Simulation summary

Within PET-OMat-S (machine-learned potential), monoclinic Zn6AgCuMg (Cm, No. 8) (remark: doubtful: the cell and its end members may not have kept one structure) is found to have a ΔH_mix relative to MgCu2Zn6 (C2/m) and MgAg2Zn6 (C2/m) of 5.698 meV atom⁻¹.